DFT results

rhombohedral ZnInGaO4 (#160), P_In defect, ordered model, charge +2 by HSE06 (partly with r2SCAN force constants) + T-matrix (remark: not checked against measurements; the defect's scattering is probably a little low; a charged defect's resonance can depend on the cell's size; the real, disordered material conducts heat much less well) → lowest resonant phonon-scattering frequency (sharp or broad, from the scattering phase shifts) 2.5 THz
CH3CH2OH(ad) on a Rh(111) slab preloaded with 1.9 C5H4Et groups per nm², 1.57 nm² cell by RPBE//rev-vdW-DF2 (remark: the same calculation in rev-vdW-DF2 missed its lab check on clean surfaces; the clean surface's cell may differ in width; it binds differently on the clean surface) → change in adsorption energy from the clean surface (positive if weaker) 0.05 eV
reaction Sc(acac)3* → Sc(acac)2* + acac* on Al/Sc-terminated Al3Sc(111) precovered with 10.3 Sc per nm², 2.03 nm² cell, acac: acetylacetonate by harmonic transition-state theory on RPBE//rev-vdW-DF2 (remark: the saddle has no imaginary mode on a rigid slab; may be too fast, as any rise to the separated fragments isn't counted) → log10 of the reaction probability per collision from the gas (300 °C) 0.0
F_1 on clean InAs(110) by r2SCAN+rVV10 → distance to the nearest In atom (at its lowest site) 1.98 Å, height above the clean surface's outermost atom (at its lowest site) 1.10 Å, Bader charge (at its lowest site) -0.76 e, magnitude of its Hirshfeld spin moment (at its lowest site) 0.00 μB
(110)-oriented silicon with hydrogen surface termination outside the reaction site, band of the bend of SiH bonded to Ge and two Si (2 modes per cell) beside the reacting site before the step PH3(g) → PH2* + H* (at two bonded surface atoms (bare Ge and bare Ge)), 1.3 nm² cell by DFT-PBEsol (remark: not checked against measurements) → infrared intensity (per cell, field normal to the surface) 1.1 km/mol
monoclinic HfO2, Ba_Hf–Zr_Hf center, charge -1, spin 1/2, about C1 symmetry, nucleus: O with 2 Hf at 2.00 to 2.07 Å, 1 O at 2.04 Å and 1 Ba at 2.45 Å, 2.04 Å from the atom with the most spin by r2SCAN on HSE06 geometries (remark: this charge is never the stable one; in a test radical the isotropic part was over 25% off the all-electron value) → isotropic ¹⁷O hyperfine coupling a -84.5 MHz, axial ¹⁷O hyperfine coupling b (A∥ = a + 2b) -71.9 MHz
bilayer of GaSe-type GaInS2 (S-Ga-In-S from the bottom) in AbbA AbbA stacking, sites lettered from the bottom, anions in capitals by rev-vdW-DF2 (remark: not checked against measurements) → energy relative to AbbA BccB stacking 74.21 meV per unit cell, interlayer spacing between the facing atomic planes 3.698 Å, electrostatic potential step (vacuum above minus below) -611.5 mV
a-In-Ga-O (cation ratio In:Ga = 3:1), O atom (bonded to 3 In; 1.47 Å from the defect) at interstitial H (charge -1; as a hydroxyl; nearest metals In at 2.3 Å, In at 2.4 Å, In at 2.7 Å, In at 2.9 Å and In at 2.9 Å) by DFT-r2SCAN (remark: not checked against measurements; a learned potential made the glass; metals trap two of the electrons, and in HSE06 such forms are almost never as stable as charge +1; without the cell's charged background, about 0.2 eV higher per unit of positive charge; with the core hole its sign may differ) → initial-state O 1s binding-energy shift (relative to its element's mean in the defect-free film) -0.35 eV, initial-state O 1s binding-energy shift (relative to the same atom without the defect) -0.56 eV